DFT results

## loss of one H atom from adsorbed (CH3)3CNH2 to the Mo(110) surface, leaving CH3C(CH2)(CH3)NH2* and H*, at an oxygen precoverage of 10.7 atoms per nm², 1.12 nm² cell
harmonic transition-state theory on RPBE//rev-vdW-DF2 results
remark: the layer has a lower arrangement that the search missed; the layer rearranges into a higher form than its reference, and a lower one may exist; may be too fast, as any rise to the separated fragments isn't counted
200 °C forward rate constant, log10(k/s⁻¹): 0.7
300 °C forward rate constant, log10(k/s⁻¹): 2.8
400 °C forward rate constant, log10(k/s⁻¹): 4.2

## the reaction Mo(PF3)3* → Mo(PF3)2* + PF3* on Mo/Si-terminated tetragonal MoSi2(110)
harmonic transition-state theory on RPBE//rev-vdW-DF2 results
remark: a ligand is bound by another atom than usual; no saddle, and the path may rise further
200 °C forward rate constant, log10(k/s⁻¹): 12.4
300 °C forward rate constant, log10(k/s⁻¹): 12.5
400 °C forward rate constant, log10(k/s⁻¹): 12.5
log10(k_rev/s⁻¹) at 300 °C, per site at unit coverages: 11.6